Computed values

r2SCAN gives NiZrGe half-Heusler a density of states effective mass for electrons of 2.1 m_e, a conduction-band effective DOS at 300 K of 7.7e+19 per cm³, an E_CB2 − E_CB1 of 1.54 eV, an effective mass of a hole (m*_h) of 0.85 m_e, a density-of-states mass m_d* for holes of 3.1 m_e and an effective density of states at the valence band edge at 300 K of 1.4e+20 per cm³.